| Formula | Symmetry | System | Theory | Remark | Result |
|---|---|---|---|---|---|
| 4H-SiC | P63mc | Ag on Si's site, 4H polytype, charge -2, spin 1/2, on the hexagonal site of Si, about C1 symmetry, nucleus: Si with 4 C at 1.84 to 1.90 Å, 1.84 Å from the atom with the most spin | DD-PBE0 on HSE06 geometries | - | net unpaired spin inside the atomic Voronoi polyhedron 0.016 electrons |
| wet-chemical Si-Ge bond oxidation in native-oxide-capped SiGe (cluster model Si(OSiH3)2(GeH3)-GeH3) by aqueous HO2⁻ | - | 1 M etchant, +3 explicit H2O, multi-step oxidation | ωB97M-V/SMD//B3LYP-D4 | this method missed its lab check; rough, as its top isn't a saddle; ωB97M-V's barriers for Ge and SiGe are far above those from measured etch rates | gas-phase electronic component of the free-energy barrier at 25 °C -50.5 kJ mol⁻¹; continuum solvation component of the Gibbs free energy barrier at 25 °C 23.1 kJ mol⁻¹; ΔH_therm contribution to ΔG‡(25 °C) -0.4 kJ mol⁻¹ |
| amorphous HfO2 surface with F at an areal density of 6.7 atoms/nm² | - | C atom (bonded to 3 H and Si; one of 3 alike) of intact adsorbed SiMe3Cl, areal coverage of 0.84 per square nanometer | HSE06 ΔSCF on r²SCAN+rVV10 geometries | not checked against measurements; one small patch, and a learned potential made the glass; the surface is metastable, as it has a lower form | C 1s core-level shift with respect to C bound to 3 H and Si in gaseous trimethylchlorosilane 0.34 eV |
| bixbyite In2O3 | - | nitrogen replacing oxygen complexed with tungsten replacing indium, charge-state-specific ground-state geometry | HSE | the pair may not be bound; not checked against measurements | (+4/+2) charge transition level above the VBM at -1.5% hydrostatic volume change 0.471 eV; (+4/+2) charge transition level above the VBM at +1.5% hydrostatic volume change 0.634 eV; charge transition level ε(+4/+2) relative to the VBM at -2% biaxial strain in the (001) plane, most favorable defect orientation 0.440 eV; charge transition level ε(+4/+2) relative to the VBM at +2% biaxial strain in the (001) plane, most favorable defect orientation 0.666 eV; (+4/+2) charge transition level above the VBM at -1% strain under uniaxial stress along [110], most favorable defect orientation 0.545 eV; (+4/+2) charge transition level above the VBM at +1% strain under uniaxial stress along [110], most favorable defect orientation 0.572 eV |
| amorphous InGaZnO_x (In/Ga/Zn molar ratio 5/1/6) | - | O atom (bonded to 2 In and 2 Zn; 3.83 Å from the defect) at interstitial H (charge +1; as a hydroxyl; nearest metals Ga at 2.4 Å, In at 2.6 Å, Zn at 2.9 Å, In at 3.1 Å and In at 3.2 Å) | r²SCAN | not checked against measurements; a learned potential made the glass; without the cell's charged background, about 0.2 eV higher per unit of positive charge; with the core hole its sign may differ | initial-state O 1s core-level binding energy shift relative to the O average in the defect-free film 0.05 eV; initial-state O 1s core-level binding energy shift relative to the same atom in the defect-free structure 0.17 eV |
| α-Al2O3 | R-3c | Ga on Al's site next to Si on Al's site, charge 0, spin 1/2, about C3 symmetry, nucleus: Al with 6 O at 1.83 to 2.00 Å, 3.77 Å from the atom with the most spin, mean of 3 alike | DD-PBE0 on HSE06 geometries | this charge is never the stable one | net unpaired spin inside the atomic Voronoi polyhedron 0.002 electrons |
| a-GaZnO (Ga:Zn = 1:5) | - | Zn atom (neighbours O at 1.93, 1.94, 2.09 and 2.19 Å; nearest metal Zn at 2.80 Å; 3.3 Å from the defect) at an O vacancy (charge +2; the missing O was bonded to 4 Zn; nearest metals Zn at 2.0 Å, Zn at 2.2 Å, Zn at 2.6 Å, Zn at 2.9 Å and Zn at 3.3 Å) | HSE06 ΔSCF on r²SCAN geometries | not checked against measurements; a learned potential made the glass; without the cell's charged background, about 0.2 eV higher per unit of positive charge | core-electron binding energy shift ΔCEBE of Zn 2p from the Zn mean in the defect-free film 0.68 eV |
| clean (10-10) surface of AlN | - | reaction N2H4(g) → NH2* + NH2* (dissociative adsorption; NH2 goes to the Al atom and NH2 to the N atom) at two top atoms that face each other across a trough (bare Al and bare N), 1.23 nm² supercell | r²SCAN+rVV10 | this method missed its lab check on barriers | barrier height ΔE‡ referenced to the adsorbed reactant state 2.56 eV; TS energy relative to isolated reactants -0.20 eV; reverse barrier 2.07 eV |
| an O vacancy near the interface of amorphous Al2O3 on ZnO(11-20) | - | 3.5 Å into the amorphous Al2O3 from interface 2, at a site bonded to 3 Al | HSE | one site in one model | M_tot (spin) for charge state +1 1 μ_B; d_min(Al–Al) across the vacancy, q = +1 2.98 Å; highest Hirshfeld atomic spin density, on Al, q = +1 0.35 μ_B |
| CaF2 | Fm-3m | interstitial cobalt | r²SCAN with HSE06 band edges | a lower state may be missing; less sure for a partly filled d or f shell; an unsure finite-size correction; the host's gap may be too narrow | (2+/+) charge transition level above the VBM 4.98 eV; (2+/+) charge transition level below the CBM 4.47 eV |
| inward migration of atomic hydrogen at the (10-11) surface of ruthenium | - | most weakly bound H adatom at a coverage of 15.1 atoms/nm² (10 per cell), the rest remaining adsorbed, from its most stable surface site to its most stable subsurface site within 2.15 Å of the surface | RPBE on rescaled rev-vdW-DF2 geometries | not checked against measurements; the saddle leads to a state with another adatom moved | overall energy barrier without zero-point correction 1.22 eV |
| Mo3Si | Pm-3n | K migration by the vacancy mechanism, on Mo's site, paired with a vacancy of Mo | r²SCAN | not checked against measurements; activation energies built on it missed their lab check | activation energy for migration in the [010] direction 4.33 eV; upper limit on the migration energy for diffusion in all three dimensions 4.87 eV; highest saddle-point energy for solute jumps, relative to the most stable solute–vacancy pair 4.33 eV |